{"compound": "a-Al₂O₃ with a surface OH coverage of 7.2 per nm²", "system": "MoO2Cl2 adsorbed on a full inhibitor layer of ethanol (bound by EtOH + OH* → C2H5O* + H2O; 5.4 per nm²), less one molecule per cell,, lateral cell area 1.11 nm², under 10 Pa of gas", "method": "transition-state theory on HSE06-D3(BJ)//r²SCAN+rVV10", "remark": "not checked against measurements; one patch of a glass that a learned potential made; the slab has a lower form; with estimated vibrations", "log10 of the equilibrium fractional coverage by the intact molecule, ignoring reactions (400 °C)": -7.2}
{"compound": "clean (0001) surface of ruthenium", "system": "(ethylcyclopentadienyl)(pyrrolyl)ruthenium adsorbed on a full inhibitor layer of acetic acid (bound by AcOH → C2H3O2* + ½ H2; 7.6 per nm²), lateral cell area 1.57 nm², under 10 Pa of gas", "method": "transition-state theory on optB88-vdW//r²SCAN+rVV10", "remark": "not checked against measurements; with estimated vibrations", "log10 of the equilibrium fractional coverage by the intact molecule, ignoring reactions (250 °C)": -8.2}
{"compound": "amorphous SiO2 with 4.1 OH per nm²", "system": "bis(tert-butylimido)bis(dimethylamido)molybdenum adsorbed on a full inhibitor layer of butylphosphonic acid (bound by BuPO3H2 + OH* → PC4H10O3* + H2O; 3.4 per nm²), 1.45 nm² cell, gas at 10 Pa", "method": "transition-state theory on optB88-vdW//r²SCAN+rVV10", "remark": "not checked against measurements; one patch of a glass that a learned potential made; the slab has a lower form; with estimated vibrations", "log10 of the equilibrium fractional coverage by the intact molecule, ignoring reactions (250 °C)": -3.6}
{"compound": "clean (110) surface of tungsten", "system": "TiCl4 adsorbed, lateral cell area 1.13 nm², under 10 Pa of gas", "method": "transition-state theory on optB88-vdW//r²SCAN+rVV10", "remark": "not checked against measurements", "log10 of the equilibrium fractional coverage by the intact molecule, ignoring reactions (250 °C)": 0.0}
{"compound": "amorphous Si3N4 with 4.3 NH2 and 4.3 NH per nm²", "system": "bis(ethylcyclopentadienyl)ruthenium adsorbed on a full inhibitor layer of pivalic acid (bound by tBuCOOH + NH2* → C5H9O2* + NH3; 3.4 per nm²), 1.16 nm² cell, gas at 10 Pa", "method": "transition-state theory on HSE06-D3(BJ)//r²SCAN+rVV10", "remark": "not checked against measurements; one patch of a glass that a learned potential made; the slab has a lower form; with estimated vibrations", "log10 of the equilibrium fractional coverage by the intact molecule, ignoring reactions (250 °C)": -9.1}
{"compound": "amorphous HfO2 with 6.7 OH per nm²", "system": "dimethylbis(methylcyclopentadienyl)hafnium adsorbed on a full inhibitor layer of butanethiol (bound by BuSH + OH* → C4H9S* + H2O; 3.3 per nm²), 1.19 nm² cell, gas at 10 Pa", "method": "transition-state theory on HSE06-D3(BJ)//r²SCAN+rVV10", "remark": "not checked against measurements; one patch of a glass that a learned potential made; with estimated vibrations", "log10 of the equilibrium fractional coverage by the intact molecule, ignoring reactions (250 °C)": -7.2}
{"compound": "clean (111) surface of copper", "system": "RuO4 adsorbed on a full inhibitor layer of CF3COOH (bound by CF3COOH → C2O2F3* + ½ H2; 6.1 per nm²), lateral cell area 1.48 nm², under 10 Pa of gas", "method": "transition-state theory on rev-vdW-DF2//r²SCAN+rVV10", "remark": "not checked against measurements; it binds more strongly between the inhibitors; rates may be too high at low temperature; with estimated vibrations", "log10 of the equilibrium fractional coverage by the intact molecule, ignoring reactions (250 °C)": -10.3}
{"compound": "bare TiN(100)", "system": "tricarbonyl(trimethylenemethane)ruthenium adsorbed on a full inhibitor layer of butylphosphonic acid (bound by BuPO3H2 → PC4H10O3* + ½ H2; 5.6 per nm²), 1.78 nm² cell, gas at 10 Pa", "method": "transition-state theory on optB88-vdW//r²SCAN+rVV10", "remark": "not checked against measurements; its electronic state is in doubt; with estimated vibrations", "log10 of the equilibrium fractional coverage by the intact molecule, ignoring reactions (250 °C)": -9.9}